When C in a void of the film (site 3, with 2 Ti, 1 Ge and 3 Si as neighbours) at a contact of amorphous Ti0.50(Si,Ge)0.50 on Si0.5Ge0.5, sample 10 is calculated with r2SCAN (VASP, relaxed), the energy of segregation from the bulk is -0.867 eV, the electron injection barrier shift is 0.0497 eV and the volume increase due to the dopant is 1.44 Å^3.
We ran HSE06 + spin-orbit coupling on sulfur replacing silicon at site 1 (surrounded by 1 Ti and 4 Si) in atomic plane 2 of sample 11 of an amorphous Ti0.50Si0.50 contact on silicon and found that its energy of segregation from the bulk is -1.56 eV and its electron injection barrier shift is -0.0988 eV.
We ran r2SCAN (VASP, relaxed) on sample 10 of the junction between Si0.5Ge0.5 and amorphous Ti0.50(Si,Ge)0.50 with Se in place of Ge (atomic layer 2, site 4, first coordination shell: 2 Ti, 2 Ge, 1 Si) and found that its energy of segregation from the bulk is -2.01 eV, its electron injection barrier shift is 0.0111 eV and its volume increase due to the dopant is -6.11 Å^3.
When sample 1 of the a-Ti0.62(Si,Ge)0.38/Si0.5Ge0.5 contact stack with P-for-Si substitution at film site 5 (next to 8 Ti and 1 Ge) is calculated with r2SCAN (VASP, relaxed), the energy of segregation from the bulk is -1.58 eV, the electron injection barrier shift is -0.0153 eV and the volume increase due to the dopant is -0.546 Å^3.
We ran r2SCAN (VASP, relaxed) on the S_Ge substitutional defect with 3 Ti, 1 Ge and 3 Si neighbours in the a-Ti0.50(Si,Ge)0.50 contact layer on Si0.5Ge0.5 (site 1 of sample 21) and found that its energy of segregation from the bulk is -2.45 eV, its electron injection barrier shift is 0.106 eV and its volume increase due to the dopant is 8.04 Å^3.
We ran HSE06 + spin-orbit coupling on the B-for-Si substitution on the amorphous side of the Ti0.50(Si,Ge)0.50/Si0.5Ge0.5 junction (sample 1, site 2, local environment: 2 Ti, 3 Ge, 2 Si) and found that its energy of segregation from the bulk is -0.757 eV and its electron injection barrier shift is 0.168 eV.
We ran PET-MAD (a learned potential, unrelaxed) on silicon contacted by amorphous Pt0.50Si0.50 (sample 4) with Sb in place of Si at site 4 of plane 2 (4 neighboring Si atoms) and found that its energy of segregation from the bulk is -0.498 eV.
We ran PET-MAD (a learned potential, unrelaxed) on the P-on-Si substitution with 8 Ti and 1 Si neighbours in the film of the a-Ti0.50Si0.50-on-Si contact (site 11, sample 14) and found that its energy of segregation from the bulk is -0.701 eV.
When silicon contacted by amorphous Pt0.50Si0.50 (sample 1) with P in place of Si at site 1 of plane 1 (4 neighboring Si atoms) is calculated with PET-MAD (a learned potential, unrelaxed), the energy of segregation from the bulk is -0.235 eV.
When As for Si in plane 4 (site 1, with 4 Si as neighbours) at a contact of amorphous Ti0.50Si0.50 on Si, wide sample 10 is calculated with r2SCAN (VASP, relaxed), the energy of segregation from the bulk is -0.468 eV, the electron injection barrier shift is -0.459 eV and the volume increase due to the dopant is 1.15 Å^3.
We ran r2SCAN (our DFT code, unrelaxed, spin orbit: False) on substitutional In on Ge site 3 of plane 2, with 2 Ge and 2 Si nearest neighbors, in sample 9 of an amorphous Ti0.50(Si,Ge)0.50 contact to Si0.5Ge0.5 and found that its energy of segregation from the bulk is -0.958 eV and its electron injection barrier shift is 0.385 eV.
We ran PET-MAD (a learned potential, unrelaxed) on the Ga_Ge substitutional defect with 3 Ti, 1 Ge and 2 Si neighbours in the a-Ti0.33(Si,Ge)0.67 contact layer on Si0.5Ge0.5 (site 6 of sample 3) and found that its energy of segregation from the bulk is -0.0703 eV.
When Ga_i in the a-Ti0.50Si0.50 layer of a contact to Si (site 3, coordination 1 Ti + 6 Si, sample 22) is calculated with PET-MAD (a learned potential, unrelaxed), the energy of segregation from the bulk is 1.97 eV.
When C_Si at the a-Ti0.50Si0.50/Si interface (wide sample 1, layer 1, site 1, nearest neighbors: 2 Ti, 3 Si) is calculated with r2SCAN (VASP, unrelaxed), the energy of segregation from the bulk is -0.707 eV and the electron injection barrier shift is 0.0268 eV.
We ran PET-MAD (a learned potential, unrelaxed) on Al for Ge in plane 2 (site 4, with 1 Ti, 3 Ge and 1 Si as neighbours) at a contact of amorphous Ti0.33(Si,Ge)0.67 on Si0.5Ge0.5, sample 4 and found that its energy of segregation from the bulk is -0.562 eV.
We ran HSE06 + spin-orbit coupling on As for Si in the film (site 6, with 2 Ti, 2 Ge and 1 Si as neighbours) at a contact of amorphous Ti0.50(Si,Ge)0.50 on Si0.5Ge0.5, wide sample 6 and found that its energy of segregation from the bulk is -1.36 eV and its electron injection barrier shift is -0.0272 eV.
When In for Si in plane 3 (site 1, with 4 Si as neighbours) at a contact of amorphous Ti0.50Si0.50 on Si, sample 3 is calculated with r2SCAN (our DFT code, unrelaxed), the energy of segregation from the bulk is -1.13 eV and the electron injection barrier shift is 0.331 eV.
We ran r2SCAN (VASP, relaxed, force limit: 0.01, spin orbit: False) on Sb for Si in plane 1 (site 3, with 4 Ti and 3 Si as neighbours) at a contact of amorphous Ti0.62Si0.38 on Si, sample 2 and found that its energy of segregation from the bulk is -0.546 eV, its electron injection barrier shift is -0.197 eV and its volume increase due to the dopant is 7.49 Å^3.
We ran r2SCAN (VASP, relaxed) on Sb for Ge in plane 4 (site 3, with 3 Ge and 1 Si as neighbours) at a contact of amorphous Ti0.50(Si,Ge)0.50 on Si0.5Ge0.5, sample 3 and found that its energy of segregation from the bulk is -0.6 eV, its electron injection barrier shift is -0.637 eV and its volume increase due to the dopant is 11.7 Å^3.
When Se for Si in plane 2 (site 2, with 4 Si as neighbours) at a contact of amorphous Ni0.50Si0.50 on Si, sample 4 is calculated with r2SCAN (VASP, relaxed), the energy of segregation from the bulk is -1.44 eV, the electron injection barrier shift is -0.551 eV and the volume increase due to the dopant is 6.43 Å^3.
We ran HSE06 + spin-orbit coupling on silicon contacted by amorphous Ti0.50Si0.50 (sample 6) with B in place of Si at site 3 of plane 4 (4 neighboring Si atoms) and found that its energy of segregation from the bulk is -0.528 eV and its electron injection barrier shift is 0.817 eV.
We ran r2SCAN (VASP, relaxed) on Se_i in the a-Ti0.50Si0.50 layer of a contact to Si (site 1, coordination 2 Ti + 5 Si, wide sample #2) and found that its energy of segregation from the bulk is -2.14 eV, its electron injection barrier shift is 0.0638 eV and its volume increase due to the dopant is 4.03 Å^3.
We ran r2SCAN (VASP, relaxed) on indium replacing silicon at site 1 (surrounded by 1 Hf and 4 Si) in atomic plane 2 of sample 3 of an amorphous Hf0.50Si0.50 contact on silicon and found that its energy of segregation from the bulk is -1.25 eV, its electron injection barrier shift is 0.170 eV and its volume increase due to the dopant is 5.91 Å^3.
We ran r2SCAN (VASP, relaxed, spin orbit: False) on Sn in a void of the film (site 2, with 1 Ti and 6 Si as neighbours) at a contact of amorphous Ti0.50Si0.50 on Si, sample 4 and found that its energy of segregation from the bulk is 0.195 eV, its electron injection barrier shift is 0.202 eV and its volume increase due to the dopant is 25.9 Å^3.